Simulation summary

crystal, symmetry, case, theory, remark, ⁹¹Zr quadrupole coupling constant CQ [MHz], Voronoi atomic spin population ρ [electrons]
HfZrO₄, "Pc, monoclinic", "C replacing O (CO), polar orthorhombic phase, Hf and Zr in alternate (001) planes, charge +3, spin 1/2, on the O site with 2 Hf and 2 Zr at a mean 2.19 Å, about C1 symmetry, nucleus: Zr with 6 O at 2.06 to 2.19 Å and 1 C at 2.32 Å, 2.32 Å from the atom with the most spin", DD-PBE0 on HSE06 geometries, -, 18.5, 0.078
monoclinic ZrO₂, -, "C replacing O (CO), charge +2, spin 1, on the O site with 3 Zr at a mean 2.09 Å, about C1 symmetry, nucleus: Zr with 6 O at 2.09 to 2.26 Å and 1 C at 2.37 Å, 2.37 Å from the atom with the most spin", PBEsol on HSE06 geometries, this charge is never the stable one; the ground state is unsure, -34.5, 0.088